## bare Cu(111), reaction Hf(NEtMe)4 → Hf(NEtMe)3* + NEtMe* (Hf(NEtMe)4 = tetrakis(ethylmethylamido)hafnium) at a full inhibitor layer of acetylacetone (enol) (bound by Hacac → C5H7O2* + ½ H2; 2.7 per nm²), 1.48 nm² cell
r2SCAN+rVV10 results
remark: the inhibitors move aside, over an unknown barrier
q_Bader of the reacting Cu atom at the transition state: 0.24 e
q_Bader of the reacting Hf atom at the transition state: 2.54 e
q_Bader of the reacting N atom at the transition state: -1.09 e

## bare Cu2O(111), ligand transfer O* + NbF5 → O-NbF4* + F*, which hands F to a top Cu atom (originally bonded to 1 O), 1.24 nm² cell
r2SCAN+rVV10 results
q_Bader(Cu, reacting atom) at the TS: 0.69 e
q_Bader(O, reacting atom) at the TS: -1.09 e
q_Bader(Nb, reacting atom) at the TS: 2.96 e
q_Bader(F, reacting atom) at the TS: -0.71 e